Computed values

We ran r2SCAN+rVV10 on Na2YbCdSb2 (Pmc21) and found that its total magnetic moment per atom is 0.00 μ_B/atom.